Simulation summary

1. TaNbOs6C2 (P4/mmm, #123): r2SCAN meta-GGA net spin moment 0.0 μB/atom
2. CuRu2OI6 (Immm): r2SCAN+rVV10 (remark: the magnetic order is undecided) net spin moment 0.0 μB/atom
3. PdTe2O5 (C2/c): HSE06+D3 net spin moment 0.0 μB/atom
4. TaV2In (Pm-3m): r2SCAN meta-GGA net spin moment 0.0 μB/atom
5. Sc4Ni2In3Si (Pmma): r2SCAN meta-GGA net spin moment 0.0 μB/atom
6. InPaO4 (P2/c): r2SCAN meta-GGA net spin moment 0.0 μB/atom
7. MnZn2Ga2P4 (I-42m): r2SCAN+rVV10 net spin moment 0.0 μB/atom
8. Cs2BaU2O7 (I4/mmm): r2SCAN+U net spin moment 0.0 μB/atom
9. CuSb (P63/mmc, #194): r2SCAN+rVV10 net spin moment 0.0 μB/atom
10. MnHf3Mo8O32 (R-3m, #166): r2SCAN+U (remark: the magnetic order is undecided) net spin moment 0.1 μB/atom
11. NiFeAl2S5 (Cm): r2SCAN+rVV10 net spin moment 0.0 μB/atom
12. CuIn2WO4 (P4/nmm, #129): r2SCAN meta-GGA net spin moment 0.0 μB/atom